First-principles data

| Formula | Symmetry | experiment | Functional | Heat of formation [eV/atom] |
|---|---|---|---|---|
| PbMoO$_4$ (lead molybdate) | I4$_1$/amd | PbMoO4 (wulfenite, I41/a): formation enthalpy -1051.9 kJ/mol (298.15 K) | r2SCAN | -1.9 |